First-principles data

Within GGA-PBEsol, grain boundary diffusion of W along the Σ7 (321)[1̄11] symmetric tilt boundary in fcc Rh (remark: the same calculation in r2SCAN missed its lab check) is found to have an Em of the substitutional W–Rh vacancy pair along [1̄11] of 1.12 eV and an Em of the substitutional W–Rh vacancy pair along [14̄5] of 1.12 eV.